First-principles data

BaSr2MoN4 (Pmn21, orthorhombic) by DFT-r2SCAN -> b-axis electron effective mass 1.2 m0, a-axis electron effective mass 1.2 m0, effective mass of electrons along the crystallographic c axis 1.3 m0
Fe2(PO4)Cl (C2/c, monoclinic) by r²SCAN+U -> effective electron mass at 3° to the a direction 34 m0
Ba5Au2O8 (I4/mmm, tetragonal) by DFT-r2SCAN -> in-plane (ab) electron effective mass 0.47 m0, effective mass of electrons along the crystallographic c axis 1.4 m0
RbKAs2S4 (C2, monoclinic) by r²SCAN+rVV10 -> effective electron mass at 6° to the a direction 0.48 m0, b-axis electron effective mass 0.53 m0, effective mass of electrons at an angle of 6° to the normal of the ab plane 2.0 m0
KZnNpS3 (Cmcm, orthorhombic) by r²SCAN+rVV10 -> a-axis electron effective mass 0.21 m0, b-axis electron effective mass 1.4 m0, effective mass of electrons along the crystallographic c axis 1.4 m0
LaRhSe3 (Pnma, orthorhombic) by DFT-r2SCAN -> b-axis electron effective mass 0.50 m0, effective mass of electrons along the crystallographic c axis 0.65 m0, a-axis electron effective mass 1.5 m0
BaMn2O(PO4)2 (C2, monoclinic) by r²SCAN+U -> electron effective mass at 35° from the c axis 44 m0
CsScV2O7 (C2, monoclinic) by DFT-r2SCAN -> a-axis electron effective mass 2.7 m0, b-axis electron effective mass 5.3 m0, electron effective mass perpendicular to the ab plane 26 m0
Rb3PmAc2Se6 (C2/m, monoclinic) by r²SCAN+rVV10 -> b-axis electron effective mass 0.50 m0, electron effective mass at 5° from the normal to the bc plane 0.54 m0, electron effective mass at 5° from the c axis 0.67 m0
BaBiO3 (R3, rhombohedral) by DFT-r2SCAN -> in-plane (ab) electron effective mass 3.2 m0, effective mass of electrons along the crystallographic c axis 2.3 m0
Rb3IO4 (Imm2) by DFT-r2SCAN -> effective mass of electrons along the crystallographic c axis 0.86 m0, a-axis electron effective mass 0.90 m0, b-axis electron effective mass 15 m0
Rb2GdTbS4 (P-3m1, trigonal) by r²SCAN+rVV10 -> in-plane (ab) electron effective mass 0.61 m0, effective mass of electrons along the crystallographic c axis 0.69 m0
SrCuZnF6 (C2, monoclinic) by DFT-r2SCAN -> effective electron mass at 17° to the a direction 18 m0, b-axis electron effective mass 37 m0
Ba4As2O (P21/m, monoclinic) by r²SCAN+rVV10 -> b-axis electron effective mass 0.28 m0, electron effective mass at 2° from the normal to the bc plane 0.34 m0, electron effective mass at 2° from the c axis 0.76 m0
Sr2CoGaO5 (Cmc21, orthorhombic) by r²SCAN+U -> a-axis electron effective mass 8.7 m0
Ti2VSe4 (C2/m, monoclinic) by DFT-r2SCAN -> effective mass of electrons at an angle of 6° to the normal of the ab plane 1.5 m0, effective electron mass at 6° to the a direction 3.3 m0, b-axis electron effective mass 5.1 m0